Calculated properties

Compound & Symmetry & Case & Functional & Remark & Result \\
\hline
beta-As2Te3 & R-3m & -4.5% uniaxial strain along [0001] & rVV10 & - & strain energy per atom 6.791 meV/atom; longitudinal stress in uniaxial tension (+) or compression (−) -1.679 GPa \\
AuInS$_2$ & Pmn2$_1$ & in the AgInS$_2$ lattice & HSEsol & - & calculated bandgap energy 0.00 eV \\
Mg$_5$ZnS$_2$Te$_4$ & Cm & - & rMGGAC & - & conduction-band effective mass 0.29 m0 \\
Mn6GaSn2Si3 & Cmmm & - & MACE-MPA-0 (machine-learned potential) & - & atomic volume 13.9 Å³ per atom \\
NaGaAs & C2/m & - & DFT-PBEsol & - & atomic volume 23.0 Å³ per atom \\
Ga$_4$P$_2$AsSb & P-42m & - & DFT (r2SCAN) & - & E$_f$ -0.37 eV atom⁻¹ \\
Sr$_4$SnTe$_5$ & I4/mmm & +0.75% axial strain in the [001] direction & DFT (r2SCAN) & - & frequency of the lowest Γ-point optical mode (negative values denote imaginary frequencies) -74.76 cm-1 \\
Sr$_4$CoAu & P4/mmm & - & hybrid DFT (HSE06) & - & electronic DOS in a window of about ±0.2 eV centered on the Fermi energy 0.796 states/eV per atom; spin polarization near E$_F$ -9.68 %; Hill-averaged shear modulus G$_H$ 5.68 GPa; polycrystalline Young's modulus (Hill) 15.59 GPa; stiffness matrix element C11 28.18 GPa; stiffness matrix element C12 24.03 GPa \\
LaRh$_2$B$_2$O & I4/mmm & under +3% shear between [110] and [001] & hybrid DFT (HSE06) & - & calculated bandgap energy 0.00 eV \\
Fe$_6$Co$_2$NiPd$_3$ & C2/m & - & DFT (r2SCAN) & doubtful: it relaxed to a cell whose proportions differ from the given one's by over 8% & magnetic moment per atom 1.97 μ_B/atom \\
La4Au2Zn3Ag3 & Fmm2 & - & rMS-RPBEl & doubtful: it includes the strain energy of another functional's geometry & E$_f$ -0.52 eV atom⁻¹ \\
CaLuNi$_2$As$_2$ & P-3m1 & - & DFT (r2SCAN) & - & electronic DOS in a window of about ±0.2 eV centered on the Fermi energy 0.407 states/eV per atom; Drude plasma energy ħω_p averaged over directions 3.625 eV; unscreened plasma energy in the basal plane 4.428 eV; c-axis Drude plasma frequency 0.460 eV; directionally averaged resistivity–mean free path product 23.48 10⁻¹⁶ Ω m²; basal-plane ρλ 15.73 10⁻¹⁶ Ω m² \\
Ti2W3 & R-3m & +2% biaxial strain in the (0001) plane & DFT-PBEsol & - & frequency of the lowest Γ-point optical mode (negative values denote imaginary frequencies) 141.7 cm-1 \\
YNiZn$_4$ & P-6m2 & - & MACE-MPA-0 (machine-learned potential) & without LO-TO splitting & top zone-centre optical mode 258 cm-1 \\
SrLaPt2P2 & P-3m1 & - & SCAN & doubtful: it includes the strain energy of another functional's geometry & E$_f$ -1.47 eV atom⁻¹ \\
Mg$_3$Rh$_2$Ni & Cmmm & - & DFT-PBEsol & without LO-TO splitting & top zone-centre optical mode 340 cm-1 \\